Calculated properties

rhombohedral NaLaLiInCl6 (R3, No. 146); r2SCAN; density: 2.920 g/cm³; mean distance to the nearest neighbour: 2.735 Å; lattice constant a: 7.227 Å; lattice constant c: 18.72 Å; mean distance from In to its 6 nearest neighbours: 3.201 Å; mean distance from Li to its 6 nearest neighbours: 2.683 Å
WC-type molybdenum monocarbide, +2% biaxial strain in the (0001) plane; LDA; lowest optical phonon at the zone centre (negative if imaginary): 541.7 cm⁻¹